First-principles data

DFT (r2SCAN) predicts that CsCdScF₆ (No. 74) has a field gradient Vzz (Sc) of 2.14 ×10²¹ V/m², a field gradient's asymmetry (Sc) of 0.15, a quadrupole coupling size (Sc) of 11.4 MHz and a highest NQR line (Sc) of 2.43 MHz. r2SCAN+rVV10 gives SrGe2I6 (C2/m) a field gradient Vzz (Sr) of -2.10 ×10²¹ V/m², a field gradient's asymmetry (Sr) of 0.68, a quadrupole coupling size (Sr) of 15.5 MHz, a highest NQR line (Sr) of 2.49 MHz, a field gradient Vzz (Ge) of -0.78 ×10²¹ V/m² and a field gradient's asymmetry (Ge) of 0.44.